DFT results

- HCdOF [Pnma, no. 62]: SevenNet-l3i5 (machine-learned potential) lowest Γ-point phonon frequency excluding acoustic modes (imaginary reported as negative) 45.06 cm⁻¹
- SrNiSeO6 [P312], at 2 GPa: GGA-PBEsol lowest Γ-point phonon frequency excluding acoustic modes (imaginary reported as negative) 131.4 cm⁻¹